Simulation summary

Q: What does r²SCAN on HSE06 geometries give for Mg on Ga's site next to Mn on Ga's site in wurtzite GaN (P63mc) (charge +1, spin 1, about Cs symmetry, nucleus: Ga with 4 N at 1.92 to 2.04 Å, 3.2 Å from the atom with the most spin, mean of 2 alike)?
A: The quadrupole coupling eQVzz/h of ⁶⁹Ga is 25.5 MHz and the net spin on the atom (in its Voronoi cell) is 0.009 electrons.

Q: What does HSE06 give for the Li_Ga-F_O associate in beta-gallium sesquioxide (#12) (charge +2, spin 3/2, on the Ga site with 4 O at a mean 1.84 Å and the O site with 4 Ga at a mean 2.01 Å, about Cs symmetry, nucleus: Ga with 4 O at 1.82 to 1.89 Å, 3.55 Å from the atom with the most spin, mean of 2 alike) (remark: the ground state is unsure)?
A: The quadrupole coupling eQVzz/h of ⁶⁹Ga is 25.3 MHz, the field-gradient asymmetry η is 0.80, the net spin on the atom (in its Voronoi cell) is -0.006 electrons, the net s spin on the atom (in its PAW sphere) is -0.005 electrons, the net p spin on the atom (in its PAW sphere) is -0.010 electrons and the net d spin on the atom (in its PAW sphere) is 0.004 electrons.